Crystal, Symmetry, Case, Functional, Remark, Result, lab value
Ga5P2AsSb2, C2, "neutral H interstitial, 30-atom cell", DFT (r2SCAN), -, maximum change in position of a host atom 0.511 Å, -
ZrPt7Ge2, I4/mmm, "(100) surface, 4.0 Å film", mBEEF, -, workfunction 5.01 eV, -
Cr4Nb4CN3, "Amm2, orthorhombic", "S replacing N (S_N) (site 2 of 2), 1 in every 6 substituted", DFT (PBEsol), -, mean density of states in a window of roughly ±0.4 eV centred on EF 0.462 states/eV per atom, -
Pt4Ag2Se3S3, P3m1, -, DFT (r2SCAN), -, ΔHf -0.40 eV/atom, -
WP2, Cmc21, "Ag substituting for W, 25% Ag", DFT-LDA, "doubtful: the average over energy may be far from the value at the Fermi level itself, and can even change the other way", mean density of states in a window of roughly ±0.4 eV centred on EF 0.281 states/eV per atom, -
BiCo2O6, "P-31m, trigonal", -, PBEsol+DMFT, -, maximum dynamically screened moment of a d shell in the paramagnetic state 0.483 μB; largest unscreened (instantaneous) d-shell local moment 1.457 μB, -
EuSnF7, P21, "(100) surface, 11.8 Å film", hybrid DFT (HSE06), -, maximum spin magnetic moment on a single atom 5.922 μB, -
Mo2WSi6 (001), "Fmmm, orthorhombic", slab thickness = 20.3 Å, HSE12+SOC, -, calculated energy gap 0.00 eV, -
LaGaAl3, I4mm, "(100) surface, 8.5 Å film", WC, -, mean density of states in a window of roughly ±0.2 eV centred on EF 0.479 states/eV per atom, -
Ta3Hf2 (001), "C2/m, monoclinic", slab thickness = 14.5 Å, OFR2, -, mean density of states in a window of roughly ±0.2 eV centred on EF 1.204 states/eV per atom, -
Ir4Co, I4/m, "(110) surface, 4.2 Å film", hybrid DFT (HSE06), doubtful, workfunction 5.06 eV, -
Mg2TiO4, Pbam, "Bi substituting for Ti, 1 in 4", DFT (r2SCAN), doubtful, M_tot per cell 0.500 μB; maximum spin magnetic moment on a single atom 0.082 μB, -
In2AuNiPd, "P3m1, trigonal", -, DFT (PBEsol), -, elastic stiffness coefficient c33 231.3 GPa; elastic stiffness coefficient c44 28.68 GPa; Voigt-Reuss-Hill Poisson ratio ν_VRH 0.375; polycrystalline longitudinal sound velocity 3.907 km s⁻¹; transverse wave speed cT in a polycrystalline solid 1.748 km s⁻¹; θD from elastic constants 224.7 K, -
CaBa5 (10-10), "P-62m, hexagonal", slab thickness = 6.4 Å, hybrid DFT (HSE06), -, calculated energy gap 0.00 eV, -
AlV3, "Cmmm, orthorhombic", "neutral Al vacancy defect (Va_Al), 36-atom supercell, Al-rich conditions", SevenNet-l3i5 (machine-learned potential), -, defect formation enthalpy ΔHf 1.51 eV, -
ScAcO3, "Imma, orthorhombic", "Sr replacing Ac (Sr_Ac), 1 in every 8 substituted", hybrid DFT (HSE06), doubtful: it includes the strain energy of another functional's geometry, substitution energy E_sub 4.57 eV, -
Mg2SrBa3S4Br4, "Amm2, orthorhombic", -, PET-MAD-S 1.6 (machine-learned potential), -, ΔHf -2.31 eV/atom, -
Rh4Pt5Zn, P4/mmm, "(101) surface, 5.4 Å film", hybrid DFT (HSE06), -, calculated energy gap 0.00 eV, -
AlIn2NAs2 (11-20), "P3m1, trigonal", slab thickness = 5.9 Å, HSEsol, -, valence band maximum below the vacuum level 5.46 eV, -
BiCaS2Br (010), "C2/m, monoclinic", slab thickness = 6.0 Å, DFT (PBEsol), -, valence band maximum below the vacuum level 5.34 eV, -
TiNbGe, P4/nmm, "(101) surface, 9.7 Å film", DFT (PBEsol), -, mean density of states in a window of roughly ±0.2 eV centred on EF 0.996 states/eV per atom, -
Co5Mn (110), "P4/mmm, tetragonal", slab thickness = 3.4 Å, DFT (PBEsol), -, workfunction 4.67 eV, -
SrCu2As2, P4/nmm, "(100) surface, 6.4 Å film", r2SCAN+SOC, -, mean density of states in a window of roughly ±0.2 eV centred on EF 0.447 states/eV per atom, -
CdMgS2, "P-4m2, tetragonal", -, hybrid DFT (HSE06), -, calculated minimum direct band gap 2.999 eV, -
AlLaSi2 (11-20), "P-3m1, trigonal", slab thickness = 8.3 Å, DFT (PBEsol), -, workfunction 3.60 eV, -
bismuth selenide (Bi2Se3), "P21/m, monoclinic", "(100) surface, slab thickness = 21.7 Å", mBEEF, -, calculated energy gap 1.33 eV, "bulk Bi2Se3 (tetradymite, R-3m): band gap 0.27 eV (298 K)"
NbPt2Se3Te3, Cm, -, vdW-DF2, doubtful: it includes the strain energy of another functional's geometry, ΔHf -0.15 eV/atom, -
CrTiHf3N4, "Cm, monoclinic", -, SevenNet-l3i5 (machine-learned potential), -, transverse wave speed cT in a polycrystalline solid 2.885 km s⁻¹; θD from elastic constants 420.2 K, -
MoNbC2, "P-62m, hexagonal", -, hybrid DFT (HSE06), -, bulk elastic modulus 338 GPa, -
Zr5Ru, P4/mmm, "(110) surface, 6.9 Å film", DFT (r2SCAN), -, workfunction 3.81 eV, -
BiAsSe3, "R3m, rhombohedral", "sheet, 3L", vdW-DF-C09, -, cleavage energy Ecl 0.45 J/m^2, -
CrHgF6, "R-3, rhombohedral", "Zn replacing Hg (Zn_Hg), 1 in every 4 substituted", r2SCAN+rVV10, -, M_tot per cell 8 μB; maximum spin magnetic moment on a single atom 1.721 μB, -